{"formula": "KInO2", "sg": "Pna21, #33", "xc": "r2SCAN", "electron band mass [m_0]": 0.37}
{"formula": "Zn3CdAt8", "sg": "P-3m1, #164", "xc": "rVV10", "electron band mass [m_0]": 0.09}